First-principles data

Sb2Se2Te (space group R-3m, #166), two-dimensional structure, 2 layers thick / PBE+D3 / ionization energy: 5.2 eV
(110) rock salt lead(II) telluride surface (space group Fm-3m, #225), 11.5 Å slab / vdW-DF2 / ionization energy: 4.6 eV; vs measured: PbTe (Fm-3m): ionisation energy = 5 eV (sum of gap and electron affinity)
HfTi2N3 (space group Immm, #71), P substituting for N (PN) (site 2 of 2), x_P = 16.7% / GGA-PBE / lattice constant a: 3.137 Å / lattice constant b: 4.579 Å / lattice constant c: 9.597 Å / mean distance from the doped site to its 6 nearest neighbours: 2.433 Å / change in volume per atom: 10.66 %
(010) CdPbO2 surface (space group P21/m, #11), 6.0 Å slab / HSE06@PBE / calculated smallest direct gap: 3.267 eV
(11-20) Al2NP surface (space group R3m, #160), 5.2 Å slab / GGA-PBEsol / mean distance to the nearest neighbour: 1.970 Å / distance between the film's outermost nuclei: 4.315 Å / shortest distance between two atoms: 1.810 Å
(010) Ag3SnP7 surface (space group P21/m, #11), 11.0 Å slab / DFT-LDA / electron affinity: 5.1 eV
α-quartz BeF2 (space group P3121) / GGA-PBEsol / formation energy: -3.3 eV per atom; vs measured: formation enthalpy = -1026.8 kJ/mol (quartz type, 298 K)
ordered In0.5Al0.5Sb (space group P3m1, #156), neutral Al antisite on the Sb site (AlSb) (next to 1 Al and 3 In), 36-atom supercell, elemental reference states / PET-OMat-S (machine-learned potential) / formation energy: 1.6 eV